Simulation summary

DD-r²SCAN run on HfZrO4 (Pc), Au on Hf's site, net spin 0 μB at charge -1 and 1 μB at charge -2 finished: mass-weighted atomic displacement between the relaxed -1 and -2 charge states = 2.03 amu^½ Å, max. atomic displacement, -1/-2 = 0.17 angstrom
HSE06 on r²SCAN+rVV10 geometries run on P21/c Hf₀.₅Zr₀.₅O₂ with 6.25% of the cations replaced by La and 3.12% by W, stress-free, one quasi-random Zr15Hf14La2WO64 cell (remark: not checked against measurements) finished: E_HOMO − E_HOMO(polar Pca2_1 phase), anion-aligned = 0.01 eV, conduction-band offset relative to the polar Pca21 phase (anion-aligned) = -0.07 eV
harmonic transition-state theory on RPBE//rev-vdW-DF2 run on the reaction HI* → H* + I* on Al-terminated θ-CuAl2(001) precovered with 6.8 I per nm², 1.46 nm² cell (remark: the surface itself rearranges; the barrier may be too low, as DFT didn't follow the whole path) finished: log10 of the forward rate coefficient in s⁻¹ at 200 °C = 0.7, log10 of the forward rate coefficient in s⁻¹ at 300 °C = 2.7, log10 of the forward rate coefficient in s⁻¹ at 400 °C = 4.1, log₁₀(k_−1/s⁻¹), reverse step, per site with θ = 1 for each reacting adsorbate, T = 300 °C = 7.8, log10 of the reactive sticking probability at 300 °C, assuming no blocking by the layer = -12.8
r²SCAN ΔSCF on r²SCAN+rVV10 geometries run on SiO₂ (amorphous, 4.1 surface OH per nm²), F atom (in F2Si; bonded to Si; one of 2 alike) of the adsorbed product of the step O-H* + O-SiF3* → (O)2SiF2* + HF (earlier: SiF4 binds at O-H and loses F as HF), coverage 0.69 per nm² (remark: its lab check passed, but had no case like this; one small patch, and a learned potential made the glass; the surface is metastable, as it has a lower form; the product may have lower forms) finished: F 1s core-level binding energy (CLBE, from the surface's pre-adsorption vacuum level, aligned to one measured peak) = 693.30 eV
HSE06 on r²SCAN geometries run on a-InGaZnO (In:Ga:Zn = 1:4:1), Ga atom (bonded to 4 O; 3.38 Å from the defect) at an O vacancy with one H 2.5 Å away (charge +1; as H on metal; the missing O was bonded to 3 Ga; the metals nearest to the vacant site are Ga at 1.8 Å, Ga at 2.2 Å, Ga at 2.3 Å, Zn at 2.8 Å and Ga at 3.1 Å) (remark: such values missed their lab check; a learned potential made the glass) finished: ⁷¹Ga QCC (C_Q) = -14.0 MHz
r²SCAN on HSE06 geometries run on β-gallium oxide (C2/m), Li_{Ga}-N_{O} complex, charge +2, spin 1/2, on the Ga site with 4 O at a mean 1.84 Å and the O site with 3 Ga at a mean 1.87 Å, about C1 symmetry, nucleus: O with 1 N at 1.34 Å, 1 Li at 1.88 Å and 1 Ga at 2.15 Å, 1.34 Å from the atom with the most spin (remark: in a test radical the isotropic part was over 25% off the all-electron value) finished: isotropic ¹⁷O HFCC = -28.1 MHz, ¹⁷O anisotropic hfi parameter (A∥ − a)/2 = -34.4 MHz
G0W0@ωB97X-D3(BJ)//ωB97X-D3(BJ) run on gaseous c-C5F10, name: decafluorocyclopentane (remark: not checked against measurements) finished: ionisation energy of occupied level 9, counted from the highest, degenerate levels grouped = 20.5 eV, ionisation energy of occupied level 10, counted from the highest, degenerate levels grouped = 21.3 eV, ionisation energy of occupied level 11, counted from the highest, degenerate levels grouped = 21.9 eV, ionisation energy of occupied level 12, counted from the highest, degenerate levels grouped = 23.1 eV, ionisation energy of occupied level 13, counted from the highest, degenerate levels grouped = 25.5 eV, ionisation energy of occupied level 14, counted from the highest, degenerate levels grouped = 28.7 eV
ωB97X-D3(BJ) run on gas-phase ligand exchange MoHCp(CO)3 + Zn(C2H5)2 → Mo(C2H5)Cp(CO)3 + ZnH(C2H5) finished: reaction entropy ΔS_r (298 K, 1 bar) = -23.5 J/(mol K), reaction zero-point energy change ΔE_ZPE = 1.3 kJ mol⁻¹